DFT results

bixbyite In2O3 (Ia-3, cubic), nickel interstitial defect (Ni(i)), charge state +2, 2 unpaired electrons / DFT (PBEsol) / distance from Ni to In (the 2nd to 4th nearest In) 2.64 Å / stretching force constant between Ni and In (the 2nd to 4th nearest In) 4.7 eV/Å²